{"formula": "MgO(100) with each replaced O exchanged for 2 F, 2.8 per nm², starting from the bare surface", "case": "recoil ejection of Mg from the surface, kick along the outward normal to the Mg atom, which has 4 Mg-F bonds to the surface and is outermost, 1.41 nm² cell at 0 K, one trajectory after a recoil of 16.22 eV", "xc": "r2SCAN molecular dynamics", "upward displacement of the Mg atom at 4.79 fs [angstrom]": 0.54, "upward displacement of the Mg atom at 9.8 fs [angstrom]": 1.08, "upward displacement of the Mg atom at 14.41 fs [angstrom]": 1.52, "upward displacement of the Mg atom at 20.87 fs [angstrom]": 2.05, "upward displacement of the Mg atom at 28.7 fs [angstrom]": 2.58, "upward displacement of the Mg atom at 36.25 fs [angstrom]": 3.03}
{"formula": "amorphous indium gallium zinc oxide with an atomic ratio of In:Ga:Zn = 1:3:6", "case": "O atom (bonded to 2 Ga and 1 Zn; 3.78 Å from the defect) at an O vacancy holding one H (charge +1; as H on metal; the missing O was bonded to 1 In, 1 Ga and 2 Zn; nearest metals Zn at 1.9 Å, Zn at 2.0 Å, Ga at 2.4 Å, In at 2.4 Å and Zn at 2.9 Å)", "xc": "r2SCAN", "remark": "such values missed their lab check; a learned potential made the glass", "nuclear quadrupole coupling constant C_Q of ¹⁷O [MHz]": 5.71, "electric field gradient asymmetry parameter": 0.70}